Relaxed structures from a DFT study of CH3OH adsorbed on Ir(111) precovered with 3.1 acac per nm²

They can include metastable forms and reference structures, such as a clean host or a free molecule. Learned potentials proposed many of the starting structures, and made any amorphous part.

A slab (C25H35Ir150O10), relaxed in rev-vdW-DF2 with the first 100 atoms held:
220
Lattice="13.643 0 0 -6.8215 11.8152 0 0 0 30" pbc="T T F"
Ir 1.364 0.788 6
Ir 4.093 0.788 6
Ir 6.821 0.788 6
Ir 9.55 0.788 6
Ir 12.279 0.788 6
Ir 0 3.151 6
Ir 2.729 3.151 6
Ir 5.457 3.151 6
Ir 8.186 3.151 6
Ir 10.914 3.151 6
Ir -1.364 5.514 6
Ir 1.364 5.514 6
Ir 4.093 5.514 6
Ir 6.822 5.514 6
Ir 9.55 5.514 6
Ir -2.729 7.877 6
Ir 0 7.877 6
Ir 2.729 7.877 6
Ir 5.457 7.877 6
Ir 8.186 7.877 6
Ir -4.093 10.24 6
Ir -1.364 10.24 6
Ir 1.364 10.24 6
Ir 4.093 10.24 6
Ir 6.822 10.24 6
Ir 0 0 8.228
Ir 2.729 0 8.228
Ir 5.457 0 8.228
Ir 8.186 0 8.228
Ir 10.914 0 8.228
Ir -1.364 2.363 8.228
Ir 1.364 2.363 8.228
Ir 4.093 2.363 8.228
Ir 6.822 2.363 8.228
Ir 9.55 2.363 8.228
Ir -2.729 4.726 8.228
Ir 0 4.726 8.228
Ir 2.729 4.726 8.228
Ir 5.457 4.726 8.228
Ir 8.186 4.726 8.228
Ir -4.093 7.089 8.228
Ir -1.364 7.089 8.228
Ir 1.364 7.089 8.228
Ir 4.093 7.089 8.228
Ir 6.821 7.089 8.228
Ir -5.457 9.452 8.228
Ir -2.729 9.452 8.228
Ir 0 9.452 8.228
Ir 2.729 9.452 8.228
Ir 5.457 9.452 8.228
Ir 0 1.575 10.456
Ir 2.729 1.575 10.456
Ir 5.457 1.575 10.456
Ir 8.186 1.575 10.456
Ir 10.914 1.575 10.456
Ir -1.364 3.938 10.456
Ir 1.364 3.938 10.456
Ir 4.093 3.938 10.456
Ir 6.822 3.938 10.456
Ir 9.55 3.938 10.456
Ir -2.729 6.301 10.456
Ir 0 6.301 10.456
Ir 2.729 6.301 10.456
Ir 5.457 6.301 10.456
Ir 8.186 6.301 10.456
Ir -4.093 8.665 10.456
Ir -1.364 8.665 10.456
Ir 1.364 8.665 10.456
Ir 4.093 8.665 10.456
Ir 6.821 8.665 10.456
Ir -5.457 11.027 10.456
Ir -2.729 11.027 10.456
Ir 0 11.027 10.456
Ir 2.729 11.027 10.456
Ir 5.457 11.027 10.456
Ir 1.364 0.788 12.684
Ir 4.093 0.788 12.684
Ir 6.821 0.788 12.684
Ir 9.55 0.788 12.684
Ir 12.279 0.788 12.684
Ir 0 3.151 12.684
Ir 2.729 3.151 12.684
Ir 5.457 3.151 12.684
Ir 8.186 3.151 12.684
Ir 10.914 3.151 12.684
Ir -1.364 5.514 12.684
Ir 1.364 5.514 12.684
Ir 4.093 5.514 12.684
Ir 6.822 5.514 12.684
Ir 9.55 5.514 12.684
Ir -2.729 7.877 12.684
Ir 0 7.877 12.684
Ir 2.729 7.877 12.684
Ir 5.457 7.877 12.684
Ir 8.186 7.877 12.684
Ir -4.093 10.24 12.684
Ir -1.364 10.24 12.684
Ir 1.364 10.24 12.684
Ir 4.093 10.24 12.684
Ir 6.822 10.24 12.684
Ir 5.46 0.019 14.896
Ir 8.196 0.01 14.903
Ir 10.903 0.007 14.925
Ir 1.343 2.354 14.883
Ir 4.096 2.372 14.905
Ir 6.817 2.374 14.928
Ir 9.551 2.357 14.907
Ir 12.274 2.354 14.904
Ir -2.72 4.744 14.914
Ir 0.008 4.739 14.893
Ir 2.729 4.727 14.909
Ir 5.454 4.724 14.906
Ir 8.177 4.726 14.892
Ir -4.084 7.103 14.91
Ir -1.362 7.089 14.932
Ir 1.36 7.088 14.896
Ir 4.069 7.088 14.927
Ir 6.818 7.124 14.914
Ir -2.732 9.442 14.904
Ir -0.015 9.445 14.899
Ir 5.431 9.44 14.94
Ir 2.722 9.466 14.922
Ir 8.175 9.463 14.948
Ir -4.113 11.807 14.886
Ir 6.809 11.809 14.9
Ir 2.726 1.574 17.033
Ir 8.177 6.283 17.049
Ir -0.02 11.016 17.04
Ir -2.709 11.055 17.042
Ir 5.461 1.546 17.131
Ir 8.192 1.58 17.135
Ir 10.941 1.603 17.097
Ir -1.327 3.927 17.071
Ir 1.345 3.883 17.054
Ir 6.859 3.954 17.113
Ir 9.56 3.973 17.055
Ir 2.745 6.216 17.09
Ir -2.697 6.266 17.143
Ir 5.48 6.318 17.053
Ir -4.086 8.648 17.143
Ir 4.055 8.63 17.135
Ir -1.351 8.664 17.101
Ir 1.345 8.68 17.098
Ir 6.811 8.657 17.148
Ir 2.725 11.038 17.114
Ir 5.449 11.024 17.09
Ir -5.388 11.054 17.101
Ir 0.009 1.533 17.233
Ir 4.102 3.913 17.15
Ir 0.053 6.295 17.207
O 2.249 6.021 19.061
C 1.029 6.683 19.137
C 1.331 8.211 19.131
C 5.782 11.247 19.136
O -5.504 11.568 19.089
C 0.127 0.467 19.15
O 10.768 1.802 19.238
C 8.372 1.543 19.297
O 5.219 1.595 19.292
C 4.242 3.793 19.298
O 6.626 4.203 19.286
O -3.007 6.312 19.292
C -3.94 8.536 19.29
O 3.736 8.598 19.255
O -1.556 8.905 19.258
O 6.651 8.973 19.265
O 2.437 11.116 19.283
C 5.446 4.628 19.531
C 9.633 2.251 19.59
H 0.518 8.737 19.648
C -2.719 9.323 19.562
H 4.895 11.666 19.634
C 8.407 0.136 19.71
H 7.519 2.073 19.728
H 3.355 4.271 19.733
H -4.809 9.027 19.739
C 4.452 2.438 19.823
C -3.793 7.159 19.788
C 2.622 8.48 19.819
C 6.198 9.999 19.826
H 6.032 6.643 20.047
H 0.915 2.226 20.122
H -0.008 5.08 20.134
H 4.274 6.296 20.207
H -2.053 11.26 20.183
C 0.123 1.481 20.284
H -0.842 2 20.329
C 5.284 5.89 20.332
C 0.183 6.154 20.28
H -0.778 6.681 20.329
H -3.827 11 20.32
H 10.453 4.073 20.361
C -2.838 10.537 20.431
C 9.6 3.406 20.543
H 8.653 3.953 20.453
H 0.223 10.536 20.591
H 8.157 6.256 20.688
C 0.677 11.51 20.825
H 2.862 1.503 20.869
H 6.711 0.433 21.011
C 9.079 6.766 21.017
C 3.784 2.058 21.114
H 0.718 6.286 21.241
H 0.306 0.972 21.252
C 2.636 8.499 21.324
C 6.173 9.968 21.329
H 5.43 5.628 21.4
H -2.709 10.216 21.484
H 9.67 3.004 21.574
H 9.658 6.054 21.62
H 8.793 7.639 21.617
H 4.428 1.388 21.7
H 3.505 2.94 21.705
H 2.78 7.46 21.671
H 1.682 8.854 21.731
H 6.131 8.935 21.7
H 3.468 9.106 21.701
H 7.107 10.435 21.689
H 5.338 10.561 21.727
H 1.283 11.395 21.741
